Computed values

## rhombohedral VP2S6 (R3), freestanding sheet, number of layers: 1
r²SCAN+D3(BJ) results
mean distance to the nearest neighbour: 2.073 Å
height between the outermost atoms: 3.150 Å
lattice constant a: 5.907 Å

## Mg3Y3AgCuZn (P-6), neutral Y vacancy, 27-atom cell
DFT-PBEsol results
density of states within about 0.4 eV of the Fermi level: 0.839 states/eV per atom

## Hf2Fe3Sn (P63/mmc), neutral Fe-on-Sn antisite, 36-atom cell
DFT-r2SCAN results
mean outward shift of the defect site's first shell of neighbours: -0.105 Å
largest shift of a host atom: 0.105 Å

## monoclinic lithium lead oxide (Li2PbO3) (C2/c), (010)-oriented surface, 4.6 Å thick
DFT-PBEsol results
surface energy: 1.52 J/m²

## intermetallic Ti3GaAl2, (100)-oriented film, thickness ≈ 8 Å, indexed as {112} in the underlying tetragonal cell, Sn substituted for the outermost Al
DFT-PBEsol results
work function: 4.13 eV

## tetragonal intermetallic Zr3Al2 (P4_2/mnm), (100)-oriented surface, 15.2 Å thick
vdW-DF2 results
density of states within about 0.2 eV of the Fermi level: 1.190 states/eV per atom

## tetragonal sodium aluminum selenide (NaAlSe2) (I-42d), (110)-oriented surface, 7.0 Å thick
PBEsol+D3 results
ionization potential: 5.26 eV

## InGa4Al3P8 (P-42m), Ge substituting for P (next to 1 Al, 2 Ga and 1 In), 1 in 16
PET-OMat-S (machine-learned potential) results
substitution energy: 1.59 eV